Simulation summary

[PBEsol ΔSCF on r²SCAN geometries] zinc-blende InP (F-43m), Si on In's site next to interstitial H, charge 0, atom: P with 1 Si at 2.30 Å and 3 In at 2.59 Å, 2.3 Å from the defect (remark: such values missed their lab check, which had only other elements; one k-point can split like atoms by about 0.3 eV): EB(P 2p) − EB(P 2p, perfect crystal) = 0.24 eV
[HSE06 ΔSCF on r²SCAN geometries] zinc-blende GaP (F-43m), Mg on Ga's site next to interstitial H, charge 0, atom: P with 3 Ga at 2.32 to 2.34 Å and 1 Mg at 2.39 Å, 2.4 Å from the defect (remark: such values missed their lab check, which had only other elements; one k-point can split like atoms by about 0.3 eV): EB(P 2p) − EB(P 2p, perfect crystal) = -0.48 eV
[r²SCAN ΔSCF] 4H-SiC (P63mc), Ge on Si's site next to P on Si's site, 4H polytype, charge +1, on the Si site with 4 C at 1.89 to 1.90 Å and the Si site with 4 C at 1.88 to 1.89 Å, atom: P with 4 C at 1.81 to 1.82 Å, part of the defect (remark: such values missed their lab check, which had only other elements): P 2p XPS chemical shift vs. P on the Si site (q = +1) = -0.02 eV, P 2p initial-state CLS vs. P_Si (q = +1) = -0.03 eV, final-state contribution to the P 2p core-level shift relative to P on the Si site in charge state +1 = 0.01 eV
[PBEsol ΔSCF on HSE06 geometries] Al2O3/InP(001) stack (In-terminated substrate), P atom (bonded to 1 P at 2.36 Å and 3 In at 2.46 to 2.57 Å; bonded to the added P; 2.2 Å into the InP from the interface) at P on In's site (charge 0; 0.4 Å into the InP from the interface) in a stack (remark: atoms' shifts narrowly missed their lab check; one small model of the interface; this charge may be bound only by the small cell): shift in the phosphorus 2p core-electron binding energy from its mean inside the pristine InP = -0.04 eV, initial-state P 2p CLS vs. the mean line of the defect-free InP interior = -0.13 eV, ΔEB(P 2p), final-state component, referred to the average line inside the InP in the defect-free structure = 0.09 eV
[PBEsol ΔSCF on r²SCAN geometries] HfSiO4 (hafnium orthosilicate) (#141), substitutional B on the Si site adjacent to substitutional P on the Si site, charge 0, atom: P with 4 O at 1.54 Å, part of the defect (remark: such values missed their lab check, which had only other elements): P 2p XPS chemical shift vs. P on the Si site (q = +1) = -0.27 eV
[HSE06 ΔSCF on r²SCAN geometries] zircon (ZrSiO4), substitutional P on the Si site adjacent to substitutional Y on the Zr site, charge 0, atom: P with 4 O at 1.53 to 1.55 Å, part of the defect (remark: such values missed their lab check, which had only other elements): P 2p XPS chemical shift vs. P on the Si site (q = +1) = -0.42 eV